Simulation summary

1. an isolated pair of neutral Co and Bi atoms, lowest electronic state found, relative to the separate atoms: scalar-relativistic CCSD(T) (remark: not checked against measurements) pair potential V(r) at r = 0.8 Å 495.9 eV, pair potential V(r) at r = 0.9 Å 308.5 eV
2. two-atom system of uncharged H and Ta in free space, lowest electronic state found, relative to the separate atoms: scalar-relativistic CCSD(T) (remark: not checked against measurements) pair potential V(r) at r = 0.07 Å 7998.5 eV, pair potential V(r) at r = 0.1 Å 4559.8 eV, pair potential V(r) at r = 0.125 Å 3127.5 eV, pair potential V(r) at r = 0.15 Å 2246.6 eV, pair potential V(r) at r = 0.2 Å 1252.9 eV, pair potential V(r) at r = 0.25 Å 757.2 eV
3. two-atom system of uncharged He and Ga in free space, lowest electronic state found, relative to the separate atoms: scalar-relativistic Hartree-Fock (remark: not checked against measurements) pair potential V(r) at r = 0.07 Å 7599.7 eV, pair potential V(r) at r = 0.1 Å 4460.3 eV, pair potential V(r) at r = 0.125 Å 3119.4 eV, pair potential V(r) at r = 0.15 Å 2280.5 eV, pair potential V(r) at r = 0.2 Å 1312.0 eV, pair potential V(r) at r = 0.25 Å 805.3 eV
4. two-atom system of uncharged Ga and Sr in free space, lowest electronic state found, relative to the separate atoms: scalar-relativistic MP2 (remark: not checked against measurements) pair potential V(r) at r = 0.9 Å 213.6 eV, pair potential V(r) at r = 1 Å 138.9 eV, pair potential V(r) at r = 1.1 Å 92.70 eV, pair potential V(r) at r = 1.2 Å 62.77 eV, pair potential V(r) at r = 1.3 Å 43.00 eV, pair potential V(r) at r = 1.4 Å 29.85 eV
5. two-atom system of uncharged H and Sc in free space, lowest electronic state found, relative to the separate atoms: scalar-relativistic Hartree-Fock (remark: not checked against measurements) pair potential V(r) at r = 0.25 Å 364.6 eV, pair potential V(r) at r = 0.3 Å 254.1 eV, pair potential V(r) at r = 0.35 Å 180.7 eV, pair potential V(r) at r = 0.4 Å 130.4 eV, pair potential V(r) at r = 0.45 Å 95.38 eV, pair potential V(r) at r = 0.5 Å 70.79 eV
6. an isolated pair of neutral B and S atoms, lowest electronic state found, relative to the separate atoms: scalar-relativistic ωB97M-V (remark: not checked against measurements) pair potential V(r) at r = 0.07 Å 10365.0 eV, pair potential V(r) at r = 0.1 Å 6155.6 eV, pair potential V(r) at r = 0.125 Å 4332.0 eV, pair potential V(r) at r = 0.15 Å 3210.1 eV, pair potential V(r) at r = 0.2 Å 1958.3 eV, pair potential V(r) at r = 0.25 Å 1291.9 eV
7. two-atom system of uncharged Sn and Re in free space, lowest electronic state found, relative to the separate atoms: scalar-relativistic LDA (remark: not checked against measurements; lacks spin-orbit coupling, which matters here) pair potential V(r) at r = 1.8 Å 5.925 eV, pair potential V(r) at r = 2 Å -0.365 eV, pair potential V(r) at r = 2.2 Å -2.919 eV, pair potential V(r) at r = 2.4 Å -3.611 eV
8. two-atom system of uncharged Sr and Xe in free space, lowest electronic state found, relative to the separate atoms: scalar-relativistic ωB97M-V (remark: not checked against measurements) pair potential V(r) at r = 1.4 Å 72.01 eV, pair potential V(r) at r = 1.5 Å 53.34 eV, pair potential V(r) at r = 1.6 Å 38.90 eV, pair potential V(r) at r = 1.8 Å 20.95 eV, pair potential V(r) at r = 2 Å 11.40 eV, pair potential V(r) at r = 2.2 Å 6.228 eV
9. two-atom system of uncharged Ca and Rh in free space, lowest electronic state found, relative to the separate atoms: scalar-relativistic MP2 (remark: not checked against measurements; less sure, as one determinant describes the pair poorly) pair potential V(r) at r = 1.8 Å -1.602 eV, pair potential V(r) at r = 2 Å -1.502 eV
10. two-atom system of uncharged K and Au in free space, lowest electronic state found, relative to the separate atoms: scalar-relativistic CCSD(T) (remark: not checked against measurements; less sure, as one determinant describes the pair poorly) pair potential V(r) at r = 0.5 Å 2060.0 eV
11. two-atom system of uncharged F and Si in free space, lowest electronic state found, relative to the separate atoms: scalar-relativistic r2SCAN (remark: not checked against measurements) pair potential V(r) at r = 0.8 Å 73.64 eV, pair potential V(r) at r = 0.9 Å 38.36 eV, pair potential V(r) at r = 1 Å 18.04 eV, pair potential V(r) at r = 1.1 Å 6.525 eV, pair potential V(r) at r = 1.2 Å 0.109 eV, pair potential V(r) at r = 1.3 Å -3.359 eV
12. two-atom system of uncharged F and Os in free space, lowest electronic state found, relative to the separate atoms: scalar-relativistic LDA (remark: not checked against measurements; lacks spin-orbit coupling, which matters here) pair potential V(r) at r = 0.8 Å 165.7 eV, pair potential V(r) at r = 0.9 Å 95.33 eV, pair potential V(r) at r = 1 Å 54.53 eV, pair potential V(r) at r = 1.1 Å 29.78 eV, pair potential V(r) at r = 1.2 Å 14.60 eV, pair potential V(r) at r = 1.3 Å 5.504 eV